r²SCAN on r²SCAN+rVV10 geometries run on HfS2 (P-3m1) with Ta on 11.1% of the Hf sites (1.7×10²¹ cm⁻³), bulk layered crystal, periodic array of neutral dopants, at the undoped r2SCAN+rVV10 lattice, no spin-orbit coupling (remark: not checked against measurements) finished: retained spectral weight (unfolded band, Fermi surface) = 78 %, Ta character of the band at the Fermi surface = 34 %, replaced-atom character of the undoped band at the Fermi surface = 8.2 %
LAK on r²SCAN geometries run on Zn2SnO4 (P4122) doped with W on 6.25% of the Sn sites (7.7×10²⁰ cm⁻³), neutral dopants in a periodic supercell, undoped r2SCAN lattice parameters, without SOC (remark: not checked against measurements; dopant states pin the Fermi level, so the carrier count is an estimate) finished: spectral weight retained by the unfolded CB at the energy that one electron per dopant would fill it to = 77 %, W character of the CB (at EF for 1 e⁻ per dopant) = 10 %, projected weight of the undoped conduction band on the atom to be replaced, at the level one electron per dopant would reach = 1.4 %
TASK on r²SCAN geometries run on Zn2SnO4 (P4122) with Ti replacing 6.25% of the Zn atoms, i.e. 1.5×10²¹ Ti atoms per cm³, charge-neutral periodic doping, site bonded to 6 oxygen atoms, cell fixed to the undoped r2SCAN lattice, dopant site symmetry 2, no spin-orbit interaction (remark: not checked against measurements) finished: retained spectral weight (unfolded band, Fermi surface) = 75 %, Ti character of the band at the Fermi surface = 15 %, replaced-atom character of the undoped band at the Fermi surface = 0.9 %
r2SCAN run on cubic BN (F-43m) with O/(O+N) = 1.56% (1.3×10²¹ cm⁻³), neutral dopants in a periodic supercell, undoped r2SCAN lattice parameters, without SOC (remark: not checked against measurements) finished: retained spectral weight (unfolded band, Fermi surface) = 66 %, O character of the band at the Fermi surface = 6.4 %, replaced-atom character of the undoped band at the Fermi surface = 0.6 %
r2SCAN run on α-Ga2O3 (R-3c) doped with H on 2.08% of the O sites (1.3×10²¹ cm⁻³), neutral dopants in a periodic supercell, undoped r2SCAN lattice parameters, without SOC (remark: not checked against measurements) finished: retained spectral weight (unfolded band, Fermi surface) = 63 %, H character of the band at the Fermi surface = 0.7 %, replaced-atom character of the undoped band at the Fermi surface = 1.0 %